Calculated properties

bare Al(111), Co atom (in C5H5Co; bonded to 5 C, and to 4 Al of the surface) of the adsorbed product of the step Co(C5H5)(CO)* → Co(C5H5)* + CO* (earlier: CoCp(CO)2 dissociates at its bond to CO), coverage 0.91 per nm² by r2SCAN on r2SCAN+rVV10 geometries (remark: the product may have lower forms) => ground-state Bader charge of Co -1.69 e, atoms-in-molecules (AIM) charge on Co with the core vacancy present and its charge counted -1.30 e, change in adsorbate Bader electron population from the ground state to the core-hole state (overestimates electron transfer) 0.60